With DFT-PBEsol, we obtain for CsRbNiCl5 (Imm2) a calculated energy band gap of 0.45 eV.

Calculations on Ca2Mg3Ag (P6_3/mmc) with DFT (r2SCAN) yield an electronic DOS in a window of about ±0.4 eV centered on the Fermi energy of 0.587 states/eV per atom.

Calculations on a neutral missing silicon atom (site 1 of 2) in Sn2Si3C2Ge3 (C2) (30-atom cell, from the pure elements) with MS2 (remark: doubtful: it includes the strain energy of another functional's geometry) yield an E_form of 1.57 eV.

Calculations on AgGaS2O8 (C2/m) with DFT (r2SCAN) yield an average volume per atom of 12.3 Å^3/atom.